DFT results

- GeBiSbTe4, sheet, +0.5% biaxial strain in its plane: DFT-LDA (remark: doubtful) conduction band minimum below the vacuum level 5.30 eV
- ordered Sn0.2Si0.8 (space group Cm): GLLB-SC hole conductivity effective mass (directional harmonic mean) 0.205 m_0